DFT results

CsVP2S7 [C2, #5], Ge_P center, 1 out of 6 / optB88-vdW (remark: doubtful) / calculated widest gap near the Fermi level: 0.347 eV
VOF2 [Imm2, #44] / rev-vdW-DF2 / volume: 12.1 Å³/atom
Sr2Cu4GeAs3 [C222], Ca substituting for Sr, 1 in 6 / PBEsol (remark: doubtful: it relaxed to a cell whose proportions differ from the given one's by over 8%) / density of states within about 0.4 eV of the Fermi level: 0.305 states/eV per atom
Mg2Cd3S4Te [I-4m2, #119] / HSE06 / calculated widest gap near the Fermi level: 1.744 eV / calculated gap between filled and empty levels: 1.744 eV
IrNi5 [Amm2] / r2SCAN / formation energy: 0.05 eV/atom
Pb2SeTe [I41/amd, #141], (110) surface, 8.9 Å thick film / TASK / ionization energy: 4.85 eV
CaNiSi2 [Cmcm, #63], (001) surface, 7.8 Å thick film / HSE06 (remark: doubtful: it includes the strain energy of another functional's geometry) / surface energy: 1.32 J/m2
MnAl5 [P21/m, #11], Sn_Al center (site 4 of 4), 1 out of 30 / r2SCAN+SOC (remark: doubtful: it includes the strain energy of another functional's geometry) / substitution energy: 0.54 eV
La2RhGe [Amm2], neutral B interstitial, 24-atom cell / r2SCAN+SOC / density of states within about 0.4 eV of the Fermi level: 0.674 states/eV per atom
Y4Si3Ge3 [Cm, #8] / vdW-DF-cx (remark: doubtful: it includes the strain energy of another functional's geometry) / formation energy: -0.81 eV/atom
Hf3ZrO [Pm-3m], N substituting for O, 1 in 8 / HSE06 / substitution energy: 1.48 eV
Ti8Si4CdSb11 [Imm2, #44] / LDA / density of states within about 0.4 eV of the Fermi level: 0.481 states/eV per atom
Pt3Pd2, (110)-oriented film, around 8 Å thick, {100} surface in the parent cubic setting, substitutional Cu on the outermost Pd sites / HSE06 / density of states within about 0.2 eV of the Fermi level: 0.826 states/eV per atom
Si2Te2I [P-1, #2], two-dimensional crystal, 1L nanosheet / HSE06+D3 / cleavage energy: 0.13 J/m2
La2Ir4CuSi3 [P-4m2, #115], Va_Ir^{0} center (site 2 of 3), 30-atom supercell, referenced to the pure elements / r2SCAN+SOC (remark: doubtful: it includes the strain energy of another functional's geometry) / formation energy: 2.57 eV
Ag7Cu [Cmmm, #65] / PBEsol / volume: 16.0 Å³/atom